Calculated properties

ωB97M-V//ωB97X-D3(BJ) run on gaseous Sn(CF3), name: (trifluoromethyl)tin (remark: not checked against measurements) finished: vertical ionization energy = 7.78 eV, adiabatic ionization energy = 7.69 eV, vertical electron affinity = 1.52 eV, adiabatic electron affinity = 1.63 eV, anion vertical detachment energy = 1.69 eV
HSE06 hybrid DFT run on S substituting for W in an isolated 2H-WS2 monolayer biaxially stretched by 2% (remark: a charge is only barely stable; such values missed their lab check) finished: transition level above valence band (+1/0) = 0.04 eV, transition level below conduction band (+1/0) = 1.83 eV, transition level relative to the vacuum level (+1/0) = -5.98 eV
HSE06-D3//r2SCAN+rVV10 run on SiH2Br2 on hydroxylated α-Al2O3(0001) with 15.3 bridging OH per nm², coverage 0.73 × 10¹⁴ cm⁻², molecular state (remark: not checked against measurements) finished: adsorption energy (negative if bound) = -0.90 eV
ωB97X-D3(BJ) run on gaseous GeH2(OMe2)⁻, doublet, in loosely held pieces, anion of: (dimethyl ether)dihydridogermanium finished: zero-point energy = 2.496 eV
HSE06 at r2SCAN's lattice run on wurtzite GaN, N self-interstitial (N(i)), charge 0, Cs symmetry, local vibrational mode: the 3rd highest of 4, in a phonon gap (remark: its lab check passed, but had no case like this) finished: harmonic wavenumber = 447 cm-1
r2SCAN+rVV10 run on Re on Ti's site in free-standing monolayer TiS3 (remark: depends on the cell's size; the carrier is lower when delocalised; such values missed their lab check) finished: transition level above valence band (0/-1) = 1.28 eV, transition level below conduction band (0/-1) = -0.76 eV, transition level relative to the vacuum level (0/-1) = -4.31 eV
PBE0-D3(BJ)//ωB97X-D3(BJ) run on reactant complex of the gas-phase reaction Hf(CH3)2Cp2 + HOSiH2OSiH2OH → Hf(OSiH2OSiH2OH)(CH3)Cp2 + CH4, singlet; second reactant: a molecular model of a pair of neighbouring silanols; surface modeled: silica (remark: not checked against measurements) finished: enthalpy at 298 K relative to the separated reactants = -30.2 kJ/mol
r2SCAN-D4//ωB97X-D3(BJ) run on the gas-phase dissociation Pt(PF3)4 → Pt(PF3)3 + PF3 (remark: not checked against measurements) finished: bond dissociation energy at 0 K = 1.41 eV
r2SCAN+rVV10//rev-vdW-DF2 run on decomposition of surface-bound RuO3(OH) to surface-bound RuO4 and hydrogen adatom on Ru(0001) (remark: the same calculation in rev-vdW-DF2 missed its lab check) finished: activation barrier from the adsorbed reactant = 1.01 eV
r2SCAN+rVV10 run on Zr(NMe2)4 adsorbed on hydroxylated anatase TiO2(001), with 4.7 terminal OH per nm², coverage 0.78 × 10¹⁴ cm⁻², molecular state (remark: the real surface's reconstruction is left out; at best metastable, as a reacted form is lower in r2SCAN+rVV10) finished: net Bader charge on the adsorbate = 0.32 e, vacuum level shift on adsorption = -1.21 eV
ωB97M-V/SMD//B3LYP-D4 with no outer waters run on [Fe(OH)2(H2O)3] in aqueous solution, distorted trigonal bipyramidal, quintet finished: Wiberg bond order from Fe to hydroxide = 0.36, lowest Wiberg bond order from Fe to water = 0.11, highest Wiberg bond order from Fe to water = 0.14
r2SCAN meta-GGA run on Si substituting for Ru at the coincidence interface of RuAl(110) with Ta-terminated WC-type TaN(0001), most stable site, one solute atom per 1.51 nm², matched at 6:10 surface cells, rotated by 24.7°, TaN strained by 1.6% and -0.5% (remark: an idealized interface, with no sites tried inside the TaN; a lower, rearranged form isn't counted) finished: shortest Si-Ru distance from the solute = 2.52 Å, shortest Si-Al distance from the solute = 2.53 Å, shortest Si-Ta distance from the solute = 2.58 Å, Voronoi volume of the Si solute = 14.8 Å³
r2SCAN+rVV10 run on α-cristobalite SiO2(101) at a single-silanol coverage of 4.9 groups/nm², etch step (*O)3TiF + HCl(g) → (*O)2TiClF···*OH (HCl adding across the Ti-O back bond; Ti in place of the reacting Si atom), 1.63 nm² supercell (remark: this method missed its lab check on barriers) finished: activation barrier (from the adsorbed state) = 0.54 eV, transition-state energy (relative to the separated reactants) = 0.04 eV, reverse barrier = 0.45 eV
DFT (PBEsol) run on interstitial C at the asymmetric 52.2° grain boundary (3 -4 0)/(2 -11 10) (Σ75) in bcc W, site ranked 122 of 135 from the most stable by a learned potential, 0.66 solute atoms per nm² (remark: not checked against measurements) finished: segregation energy from its most stable site in bulk W (negative if bound) = -0.30 eV
LDA + Kubo-Greenwood on PBEsol geometries run on NbSi2 in P6222, #180, randomly placed Si atoms on Nb sites, c = 3.2/100 per lattice site, or 10% relative to Nb sites only, static ions, directional average (remark: not checked against measurements; many defects may have changed form on relaxing) finished: residual resistivity = 165 μΩ cm, residual resistivity per defect concentration = 52 μΩ cm per % of sites
rev-vdW-DF2 run on Ti5Si3(0001) slab with one N atom substituted at the Ti site 1.1 Å below its Si/Ti-terminated surface, N moves off-site on relaxation (remark: this method missed its lab check on pure metals; not fully relaxed; a whole plane shifted sideways, so it may depend on the slab's size) finished: substitution energy (N taken from gaseous NH3 minus 3/2 H2, Ti returned to solid Ti) = 2.31 eV, segregation energy (from the like site 3.8 Å deep, negative if this site is favored) = -0.93 eV
rev-vdW-DF2 on r2SCAN+rVV10 geometries run on lone molybdenum (Mo) atom on free-standing pristine monolayer 1H-MoS2, lattice stretched 6% in both in-plane directions (remark: the same calculation in r2SCAN+rVV10 missed its lab check; may not be converged) finished: energy relative to the free atom (at the transition state for passing through) = -2.50 eV
r2SCAN-D4//ωB97X-D3(BJ) run on gas-phase ion-pair formation e⁻ + FeCp(SiH3)(CO)2 → FeCp(SiH3)(CO)⁻ + CO⁺ + e⁻ (remark: not checked against measurements; the double hybrid and the other functionals disagree) finished: thermochemical threshold energy at 0 K = 14.38 eV
RPBE//r2SCAN+rVV10 run on Si0.5Ge0.5(100)-(2×1) with one H on each dimer atom, after exchanging 0.8 H per nm² for I, reaction H(surface) + HI(g) → I(surface) + H2(g), surface unit cell of 1.23 nm² (remark: r2SCAN+rVV10 missed its lab check on metals; one random arrangement of the alloy) finished: mean reaction energy (from zero up to this coverage) = -0.77 eV
ωB97M-V//ωB97X-D3(BJ) run on H⁺ fragment ion production via e⁻ + SeHCl → SeCl + H⁺ + 2e⁻ in the gas phase (remark: not checked against measurements) finished: thermochemical threshold energy at 0 K = 16.42 eV
HSE06 on r2SCAN geometries run on amorphous In-Ga-Zn oxide (In:Ga:Zn = 5:1:6), Zn atom (bonded to 4 O; 3.45 Å from the defect) at interstitial H (charge +1; as a hydroxyl; nearest metals In at 2.6 Å, In at 2.6 Å, In at 2.7 Å, In at 2.8 Å and Zn at 3.5 Å) (remark: such values missed their lab check; a learned potential made the glass; includes a lasting rearrangement of the glass) finished: quadrupole coupling C_Q of ⁶⁷Zn = 17.2 MHz
r2SCAN meta-GGA run on wurtzite-type GaN with lanthanum substituted on 8.33% of the cation sites, unstressed single-domain crystal, disorder represented by a single Ga44La4N48 quasirandom cell (remark: not checked against measurements) finished: elastic constant C11 = 302 GPa, elastic constant C12 = 127 GPa, elastic constant C13 = 101 GPa, elastic constant C33 = 332 GPa, elastic constant C44 = 80 GPa
RPBE + defect scattering theory run on Pt2Al3 in P-3m1, #164, vacant Pt site (Vac(Pt)) (remark: not checked against measurements; spin-orbit coupling would change it) finished: residual resistivity in the dilute limit (averaged over directions) = 13.4 μΩ cm per at.%
r2SCAN+rVV10 run on a-HfO2 with a surface OH coverage of 6.7 per nm², reaction HfCl4 → HfCl3* + Cl* at a full inhibitor layer of butylamine (bound by BuNH2 + OH* → C4H10N* + H2O; 4.2 per nm²), 1.19 nm² surface unit cell (remark: not checked against measurements; from a constrained structure, not a true saddle; one patch of a glass that a learned potential made; other bonds change too) finished: transition-state energy (relative to the separated reactants) = -1.70 eV, shift of the transition-state energy by the inhibitor (inhibited less uninhibited surface, each at its best site) = 0.57 eV